| formula | case | functional | remark | result |
|---|---|---|---|---|
| the gas-phase abstraction ReF6 + H → ReF5 + HF | - | CCSD(T)//ωB97X-D3(BJ) | the same calculation in ωB97M-V missed its lab check on activation energies; strong spin-orbit coupling is left out; its basis overbinds saddles with such heavy atoms, so the barrier is probably too low | activation enthalpy ΔH‡ at 298 K for the triplet pathway from isolated reactants 34.8 kJ mol⁻¹ |
| amorphous InGaZnO4 (cooled at 3 K/ps) | O atom (neighbours Ga at 1.81 Å (which has 4 O), In at 2.13 Å (6 O), In at 2.20 Å (5 O), In at 2.63 Å (5 O); 2.5 Å from the defect) at an O vacancy (charge 0; the missing O was bonded to 2 In and 1 Ga; nearest metals Ga at 1.5 Å, In at 1.8 Å, In at 2.4 Å, Zn at 3.2 Å and Zn at 3.2 Å) | r²SCAN | such values missed their lab check; a learned potential made the glass | ¹⁷O quadrupole coupling C_Q (eQV_zz/h) 3.65 MHz; quadrupolar asymmetry parameter η_Q 0.78 |